With r²SCAN, we obtain for the (100) surface of NaLaTiO4 [P4/nmm] (5.6 Å film) an electron affinity χ of 1.95 eV.
With sX-LDA, we obtain for a two-dimensional (2D) nanosheet of PbZnTe₂ [R3m] (3L) (remark: doubtful) an electron affinity χ of 4.49 eV.